Computed values

| Formula | System | Method | Remark | Segregation energy at the most stable site, relative to the most stable site in bulk Ru (negative = bound) [eV] |
|---|---|---|---|---|
| C at the (11-22)[1-100] symmetric tilt grain boundary in hcp Ru | 1.06 solute atoms per nm² | GGA-PBEsol | the same calculation in r2SCAN missed its lab check | -0.98 |